DFT results

## NaC (sodium carbide) in #71
HSE06 results
calculated band gap: 4.81 eV

## As2 Ga3 In1 P2 in #160
HISS results
calculated band gap: 1.46 eV

## NaCl-type cesium fluoride, +2.25% (001) biaxial strain, out-of-plane dimension fixed
vdW-DF2 results
calculated band gap: 4.89 eV
experiment: unstrained CsF (Fm-3m): band gap 10.0 eV

## Pd$_{3}$Zn intermetallic in #139
HSE06 results
calculated band gap: 0.00 eV

## zirconium ruthenium nitride (ZrRuN) in #129
SCAN results
calculated band gap: 0.00 eV

## C2 Hg2 N1 P3 in #4
HSE06 results
calculated band gap: 1.68 eV

## Heusler TiCu$_{2}$Al, +0.8% equibiaxial strain in (001)
HSE06 results
calculated band gap: 0.00 eV

## Cs1 Li2 Rb1 Se4 Zr1 in #3
r2SCAN+D3(BJ) results
calculated band gap: 2.85 eV

## O8 Pb4 Si1 Sn2 in #119
DD-RSH-CAM results
calculated band gap: 2.94 eV

## SiBr$_{3}$ (hexabromodisilane) in #148, under an applied pressure of 4 GPa
evGW@r2SCAN results
remark: doubtful: the step to a band edge, which was taken from another method's bands, may not hold here
calculated band gap: 6.51 eV

## δ-Pd2Al3 in P-3m1, +2% biaxial strain in the (11-20) plane, other dimensions held
HSE06 results
calculated band gap: 0.00 eV

## scandium indium sulfide (ScInS$_{3}$) in #11
DD-RSH-CAM results
calculated band gap: 3.38 eV

## YCd2PO6 in R-3
HSE06 results
calculated band gap: 3.63 eV

## Mo$_{3}$Cu$_{2}$ intermetallic in #139
HSE12s results
calculated band gap: 0.00 eV

## PbS$_{2}$ (lead(IV) sulfide) in #140
HSE06 results
calculated band gap: 0.56 eV

## magnesium beryllium zinc selenide (MgBeZnSe$_{3}$) in #156
r2SCANh results
calculated band gap: 3.35 eV

## Hf2VS2Se3Te in Cm
HISS results
calculated band gap: 0.00 eV

## cesium bismuth telluride (CsBiTe$_{2}$) in #160
HSE06 results
calculated band gap: 1.54 eV

## As3 Ga7 P4 in #160
HSE06 results
calculated band gap: 1.99 eV

## AlPbO3 in P-31m, -1% uniaxial strain along [11-20]
HSE06 results
calculated band gap: 1.48 eV

## Ag1 Au2 I1 Se3 Te1 in #8
HSE06 results
calculated band gap: 1.46 eV

## Sc$_{2}$AgGa$_{3}$ intermetallic in #25, under an applied pressure of 16 GPa
HSE06 results
calculated band gap: 0.00 eV

## scandium indium nitride (Sc$_{3}$InN$_{4}$) in #47, +1.2% equibiaxial strain in (010)
HSE06 results
calculated band gap: 1.76 eV

## cesium rubidium potassium hydride (Cs$_{2}$RbKH$_{4}$) in #123
HSE06 results
calculated band gap: 2.82 eV

## copper scandium selenide (CuScSe$_{2}$) in #123
HISS results
calculated band gap: 0.00 eV

## kesterite CZTSe in #82, -3% [001] uniaxial strain, lateral dimensions fixed
r2SCAN results
remark: doubtful: the gap is so narrow that the bands may be crossed or inverted
calculated band gap: 0.11 eV
experiment: unstrained Cu2ZnSnSe4 (tetragonal, I-4): band gap 1.0 eV

## Sc2ZrZnC in P4/mmm
HSE03 results
calculated band gap: 0.00 eV

## Al1 As2 Ga3 P2 in #42, sheared by +5.4% between the [010] and [001] axes
DD-RSH-CAM results
calculated band gap: 1.62 eV

## NaMg2AlTe4 in I-42m, at 1.5 GPa
DD-RSH-CAM results
calculated band gap: 3.46 eV

## BaAu2Sb2 in P21/m
HSE06 results
calculated band gap: 0.00 eV

## InAl3N2Sb2 in Cm
LDA results
calculated band gap: 0.00 eV

## Br1 Cd3 Cl2 Sb1 in #6
evGW@r2SCAN results
calculated band gap: 1.48 eV